Simulation summary

## SiC (polytype 3C, space group F-43m, dopant Te, C-site dopant occupancy 6.25%, concentration 3.0×10²¹ cm⁻³), without spin-orbit coupling, periodic arrangement of neutral dopant atoms, undoped bulk r2SCAN cell dimensions
r2SCAN results
remark: the same calculation in HSE06 missed its lab check
rigid-band conductivity effective mass of the pure host at the same free-electron density: 0.464 mₑ
rigid-band unscreened plasma energy of the pristine host at equal electron density: 4.24 eV

## 4H-SiC (P63mc), Li on C's site, on the 2a site with 4 Si neighbours at a mean 1.89 Å
G₀W₀@r2SCAN + r2SCAN relaxation energies results
remark: an unsure finite-size correction; the host's gap may be too narrow; not converged with the cell's size; not checked against measurements
(3+/2+) thermodynamic transition level above the valence band edge: 1.39 eV